At the HSE06 (on a learned potential's structures, which DFT didn't relax again where its forces were small, with any size correction from that potential's own relaxations, and in HSE06's lattice) level, Mg6Ga2O9 in P-31m (ion: Cu, by: interstitial, directions: 1) shows a HSE06 migration barrier of interstitial Cu along the lowest-energy path of 3.49 eV. According to HSE06 (on a learned potential's structures, which DFT didn't relax again where its forces were small, with any size correction from that potential's own relaxations, and in HSE06's lattice), HgZn6O7 in R3 (ion: Cu, by: interstitial, directions: 1) (remark: here with no correction for the supercell's size) has a HSE06 migration barrier of interstitial Cu along the lowest-energy path of 1.43 eV. According to a search for hops corrected in HSE06 (with a learned potential, which alone relaxed some or all structures), GaAlO3 in R-3 (ion: Cu, by: interstitial, directions: 1) has a HSE06 migration barrier of interstitial Cu along the lowest-energy path of 1.40 eV. According to HSE06 (on a learned potential's structures, which DFT didn't relax again where its forces were small, with any size correction from that potential's own relaxations, and in HSE06's lattice), Mg2GaSbO6 in R3 (ion: Cu, by: interstitial, directions: 1) (remark: here with no correction for the supercell's size) has a HSE06 migration barrier of interstitial Cu along the lowest-energy path of 0.89 eV. According to a search for hops corrected in HSE06 (with a learned potential, which alone relaxed some or all structures), Co4B6O13 in I-43m (ion: Cu, by: interstitial, directions: 1) has a HSE06 migration barrier of interstitial Cu along the lowest-energy path of 1.90 eV. At the a search for hops corrected in HSE06 (with a learned potential, which alone relaxed some or all structures) level, BaLa2O4 in Pnma (ion: Cu, by: interstitial, directions: 1) shows a HSE06 migration barrier of interstitial Cu along the lowest-energy path of 1.19 eV. According to a search for hops corrected in HSE06 (with a learned potential, which alone relaxed some or all structures), AlCrO3 in R3c (ion: Cu, by: interstitial, directions: 1) has a HSE06 migration barrier of interstitial Cu along the lowest-energy path of 2.56 eV. At the HSE06 (on a learned potential's structures, which DFT didn't relax again where its forces were small, with any size correction from that potential's own relaxations, and in HSE06's lattice) level, Mg6TiO8 in Cmcm (ion: Cu, by: interstitial, directions: 1) shows a HSE06 migration barrier of interstitial Cu along the lowest-energy path of 4.85 eV. At the HSE06 (on a learned potential's structures, which DFT didn't relax again where its forces were small, with any size correction from that potential's own relaxations, and in HSE06's lattice) level, Ca6GeO8 in Fm-3m (ion: Cu, by: interstitial, directions: 1) shows a HSE06 migration barrier of interstitial Cu along the lowest-energy path of 3.51 eV. According to a search for hops corrected in HSE06 (with a learned potential, which alone relaxed some or all structures), Ni9Al2O12 in C2/m (ion: Cu, by: interstitial, directions: 1) has a HSE06 migration barrier of interstitial Cu along the lowest-energy path of 3.82 eV. According to HSE06 (on a learned potential's structures, which DFT didn't relax again where its forces were small, with any size correction from that potential's own relaxations, and in HSE06's lattice), SrSc2O4 in Cmcm (ion: Cu, by: interstitial, directions: 1) has a HSE06 migration barrier of interstitial Cu along the lowest-energy path of 2.66 eV. At the a search for hops corrected in HSE06 (with a learned potential, which alone relaxed some or all structures) level, Si39C41 in I-4 (ion: Cu, by: interstitial, directions: 1) (remark: here with no correction for the supercell's size) shows a HSE06 migration barrier of interstitial Cu along the lowest-energy path of 2.07 eV. According to HSE06 (on a learned potential's structures, which DFT didn't relax again where its forces were small, with any size correction from that potential's own relaxations, and in HSE06's lattice), Sc4Zr3O12 in R3 (ion: Cu, by: interstitial, directions: 1) has a HSE06 migration barrier of interstitial Cu along the lowest-energy path of 1.49 eV. According to HSE06 (on a learned potential's structures, which DFT didn't relax again where its forces were small, with any size correction from that potential's own relaxations, and in HSE06's lattice), Ac2Zr2O7 in P21 (remark: here with no correction for the supercell's size) has a HSE06 migration barrier of interstitial Cu along the lowest-energy path of 0.45 eV. According to HSE06 (on a learned potential's structures, which DFT didn't relax again where its forces were small, with any size correction from that potential's own relaxations, and in HSE06's lattice), Sn3Nb4O16 in C2 (ion: Cu, by: interstitial, directions: 1) (remark: here with no correction for the supercell's size) has a HSE06 migration barrier of interstitial Cu along the lowest-energy path of 2.57 eV. At the a search for hops corrected in HSE06 (with a learned potential, which alone relaxed some or all structures) level, rocksalt CaO in Fm-3m (ion: Cu, by: interstitial, directions: 1) shows a HSE06 migration barrier of interstitial Cu along the lowest-energy path of 0.13 eV.